Computed values

r2SCAN with half a core hole predicts that an O atom (neighbours Zn at 1.92 Å (which has 4 O), Zn at 1.94 Å (4 O), In at 2.02 Å (4 O)) in a-In–Ga–Zn–O with cation ratio In:Ga:Zn = 1:3:6 (undefected host, quenched structure no. 7, broadening width 1 eV, energies corrected to reproduce the experimental peak in ZnO) (remark: not checked against measurements; a learned potential made the glass) has a X-ray absorption cross-section σ at O K-edge peak 1 of 2 of 0.98 Mb and a σ_peak (O K-edge, 2nd of 2 peaks) of 0.59 Mb.

HSE06 gives a substitutional Zn impurity at the Al site in AlN (charge 0, spin 1/2, about C3v symmetry, nucleus: Al with 4 N at 1.87 to 1.90 Å, 1.9 Å from the atom with the most spin, mean of 3 alike) (remark: the isotropic part lacks core polarization) a ²⁷Al isotropic hyperfine coupling constant of -23.8 MHz and a ²⁷Al anisotropic hyperfine constant b (A∥ = a + 2b) of 1.01 MHz.